First-principles data

r2SCAN+SOC gives Al2 Ru1 (No. 63) a formation energy of -0.7 eV per atom. DFT (PBEsol) gives Al1 Se1 (No. 139) a density of 4.464 g/cm³, a mean distance to the nearest neighbour of 2.482 Å, a lattice constant a of 3.827 Å, a lattice constant c of 10.76 Å and a mean distance from the Al site to its 6 nearest neighbours of 2.661 Å.